Calculated properties

a-InGaZnO<sub>4</sub> model prepared by cooling at 3 K/ps, O atom (bonded to 3 In and 1 Zn; 3.47 Å from the defect) at an O vacancy holding one H (charge -1; as H on metal; the missing O was bonded to 1 In, 1 Ga and 2 Zn; nearest metals Ga at 1.7 Å, Zn at 1.9 Å, In at 2.4 Å, Zn at 2.5 Å and Ga at 3.5 Å) / LAK on r2SCAN geometries (remark: such values missed their lab check; a learned potential made the glass; it may ionize in a larger cell; metals trap two of the electrons, and in HSE06 such forms are almost never as stable as charge +1) / quadrupole coupling C_Q of ¹⁷O: 1.97 MHz
α-quartz silicon(IV) oxide (P3<sub>2</sub>21), antimony incorporated on the silicon sublattice (SbSi), charge 0, spin 1/2, about C1 symmetry, nucleus: Si with 4 O at 1.61 to 1.62 Å, 3.34 Å from the atom with the most spin / r2SCAN on HSE06 geometries / net spin on the atom (in its Voronoi cell): 0.003 electrons
pristine (-111) facet of m-HfO<sub>2</sub>, one impact of a neutral 50 eV Ar atom, projectile launched perpendicular to the surface, aimed to miss oxygen 1.2 Å deep by 0.80 Å and hafnium 1.2 Å deep by 1.59 Å, 0 K substrate, depths taken from the highest host atom, negative above it / r2SCAN molecular dynamics (remark: one trajectory, not a mean) / kinetic energy of the projectile (at 25.2 fs): 16.77 eV / kinetic energy of the projectile (at 30.4 fs): 13.43 eV / kinetic energy of the projectile (at 79.3 fs): 2.45 eV / kinetic energy of the projectile (at 173.9 fs): 1.47 eV / kinetic energy of the projectile (at 244.6 fs): 1.19 eV / kinetic energy of the projectile (at 384.7 fs): 0.41 eV
uncovered (0001) face of ruthenium, C atom (bonded to 3 H and C) of intact adsorbed BuSH, at a coverage of 0.99/nm² / r2SCAN ΔSCF on r2SCAN+rVV10 geometries (remark: not checked against measurements; at best metastable, as a reacted form is lower) / initial-state part of the C 1s shift (relative to C bonded to 3 H and C in gaseous BuSH, after adding the adsorbate-free surface's work function): 0.80 eV